Calculated properties

[MACE-MPA-0 (machine-learned potential)] monoclinic Nb2TaC3 (#8): B_0 = 320 GPa
[MACE-MPA-0 (machine-learned potential)] rhombohedral NbTaAg2O6 (#148), superlattice with a 1 + 1 repeat: B_0 = 164 GPa
[PET-OMAD-S+D3(BJ) (machine-learned potential)] MoWS2Se2 (P-6m2), 1 + 1 superlattice: B_0 = 79 GPa
[SevenNet-0 (machine-learned potential)] tetragonal RuTiSrBaO6 (#123), superlattice with a 2 + 2 repeat: B_0 = 152 GPa
[PBEsol] cubic AlAs: B_0 = 69 GPa; vs experiment: bulk modulus 74 GPa (zincblende)
[SevenNet-0+D3(BJ) (machine-learned potential)] monoclinic Hg2CdMgTe4 (#6), superlattice with a 1 + 1 repeat: B_0 = 39 GPa
[PET-MAD-S 1.6 (machine-learned potential)] Cd3HgS2Te2 (P3m1): B_0 = 46 GPa
[MACE-MPA-0 (machine-learned potential)] Hf2Ti2CN (I-4m2), 1 + 1 superlattice: B_0 = 171 GPa